DFT results

crystal & symmetry & functional & result \\
\hline
hexagonal SrInAsO & P6_3mc & DFT-r2SCAN & formation energy -1.68 eV/atom \\
tetragonal SrAu2Si2 & I4/mmm & DFT-r2SCAN & reflectance (450 nm) 59 %; reflectance (550 nm) 59 %; reflectance (633 nm) 62 %; reflectance (650 nm) 63 % \\
monoclinic CsTc3Se4Br2 & P2_1/c & r2SCAN+rVV10 & hole mass (at 6° from the normal to the bc plane) 0.80 m_e; hole mass (at 6° from c) 2.5 m_e \\
CsMnUTe3 & Cmcm & r2SCAN+rVV10 & volume 37.0 Å³/atom \\
Ti2VCl6 & C2/m & DFT-HSE06 & sizes of the largest moments within atomic spheres (V) 2.49 μB; sizes of the largest moments within atomic spheres (Ti) 1.53 μB \\
Sr2MgPuO6 & P21/c & DFT-r2SCAN & formation energy -3.04 eV/atom \\
orthorhombic PmMnO3 & Pnma & r2SCAN+U & nearest neighbours (Mn–O) 1.92 Å; nearest neighbours (Pm–O) 2.34 Å \\
orthorhombic Cu8Zn2Al & Immm & DFT-r2SCAN & interband ε2 (3 eV) 7.4; interband ε2 (5 eV) 6.0 \\